| Formula | Space group | System | Theory | Remark | Result |
|---|---|---|---|---|---|
| La2Te2HF | P-6m2 | - | BLYP | - | directional harmonic mean hole mass ⟨1/m_h*⟩⁻¹ 0.712 m_e; Hill shear modulus 33.55 GPa; Young's modulus (Voigt–Reuss–Hill average) 84.12 GPa; elastic modulus C11 104.3 GPa; elastic modulus C12 42.57 GPa |
| ZnAc2O4 | I4/mmm | - | AK13 | - | directional harmonic mean hole mass ⟨1/m_h*⟩⁻¹ 0.766 m_e |
| Cd5ZnSTe5 | Pmm2 | - | GLLB-SC | - | directional harmonic mean hole mass ⟨1/m_h*⟩⁻¹ 0.219 m_e |
| monoclinic AlNbO4 | C2/m | +0.75% uniaxial strain along [010] | r²SCAN | doubtful | directional harmonic mean hole mass ⟨1/m_h*⟩⁻¹ 3.006 m_e |
| CdSnZn2Te4 | Ama2 | - | AM05 | - | directional harmonic mean hole mass ⟨1/m_h*⟩⁻¹ 0.425 m_e |
| SiS2 | C2/m | - | SOGGA | doubtful | directional harmonic mean hole mass ⟨1/m_h*⟩⁻¹ 0.398 m_e |
| Al4CO4 | Cmc21 | (001) in-plane biaxial strain of +2%, no out-of-plane cell relaxation | LAK | doubtful | directional harmonic mean hole mass ⟨1/m_h*⟩⁻¹ 6.340 m_e |
| K2SrCd2Te4 | C2/m | - | r²SCAN | doubtful | directional harmonic mean hole mass ⟨1/m_h*⟩⁻¹ 0.690 m_e |